First-principles data

Within MACE-MPA-0 (machine-learned potential), Al3NPAs (P3m1) is found to have a bulk modulus of 96 GPa. Co2Sn3 (P-3m1) was studied in HSE06 hybrid DFT, where its bulk modulus equals 125 GPa. TiCuGe (P-62m) was studied in DFT (PBEsol), where its bulk modulus equals 150 GPa. Within PET-OMAD-S (machine-learned potential), Ti4Pt4Si3Ge (P-43m) is found to have a bulk modulus of 170 GPa. Within PET-MAD-S 1.6 (machine-learned potential), AgCu2SiS4 (I-42m) is found to have a bulk modulus of 74 GPa. Within SevenNet-0+D3(BJ) (machine-learned potential), SnSiO4 (C222_1) is found to have a bulk modulus of 14 GPa. Within DFT-LDA, IrRhZnAl (F-43m) is found to have a bulk modulus of 234 GPa. Within r2SCAN meta-GGA, Ag2GaBTeSe3 (P1) is found to have a bulk modulus of 51 GPa. Within SevenNet-0 (machine-learned potential), VCr3W2 (Amm2) is found to have a bulk modulus of 237 GPa. W2RuPt (I4/mmm) was studied in SevenNet-l3i5 (machine-learned potential), where its bulk modulus equals 305 GPa. Within HSE06 hybrid DFT, FeAl2Si (P6_3/mmc) is found to have a bulk modulus of 168 GPa. tetragonal zircon BiVO4 was studied in DFT (PBEsol), where its bulk modulus equals 122 GPa. In experiments on BiVO4 (C2/c), the bulk modulus is 150 GPa. Within SevenNet-0 (machine-learned potential), AgMg2GaO4 (I-42m) is found to have a bulk modulus of 108 GPa. AlGa (P-6m2) was studied in DFT (PBEsol), where its bulk modulus equals 69 GPa. SmIr2Ge2 (I4/mmm) was studied in MACE-MPA-0 (machine-learned potential), where its bulk modulus equals 142 GPa. In4Al2N3Sb3 (P3m1) was studied in MACE-MPA-0 (machine-learned potential), where its bulk modulus equals 54 GPa. AgMnSe2 (I-42d) was studied in MACE-MPA-0 (machine-learned potential) (remark: not the ground state), where its bulk modulus equals 54 GPa. Li4Sn2Se3STe2 (P1) was studied in MACE-MPA-0+D3(BJ) (machine-learned potential), where its bulk modulus equals 27 GPa. Within MACE-MPA-0 (machine-learned potential), Ba2P (I41/amd) is found to have a bulk modulus of 19 GPa. Sr6SbAs2Br3 (C2/m) was studied in PET-OMat-S+D3(BJ) (machine-learned potential), where its bulk modulus equals 28 GPa. Within PET-OMat-S (machine-learned potential), TiSi3Ge4 (Pm) is found to have a bulk modulus of 62 GPa. Ir2In3 (P-3m1) was studied in HSE06 hybrid DFT, where its bulk modulus equals 151 GPa. Within DFT (PBEsol), VZnAl2 (I-4m2) is found to have a bulk modulus of 126 GPa. MgVI3Br (C2/m) was studied in PET-OMat-S+D3(BJ) (machine-learned potential), where its bulk modulus equals 20 GPa. Within MACE-MPA-0 (machine-learned potential), Ti3HfAl8 (P3m1) is found to have a bulk modulus of 139 GPa. BeHgZnSe3 (Imm2) was studied in PET-OMat-S (machine-learned potential), where its bulk modulus equals 56 GPa. Within PET-OMAD-S (machine-learned potential), tetragonal ZrOS (P4/nmm) is found to have a bulk modulus of 176 GPa. Within PET-OMat-S (machine-learned potential), Au2AgGa2 (P-3m1) is found to have a bulk modulus of 77 GPa. Within PET-MAD-S 1.6 (machine-learned potential), Sr2SeS2 (C2/m) is found to have a bulk modulus of 47 GPa. Within DFT (PBEsol), Ca2SnS3 (P-3m1) is found to have a bulk modulus of 61 GPa. Within r2SCAN meta-GGA, TiNb3 (Fm-3m) is found to have a bulk modulus of 158 GPa. Within r2SCAN meta-GGA, zinc-blende GaBi (F-43m) is found to have a bulk modulus of 43 GPa.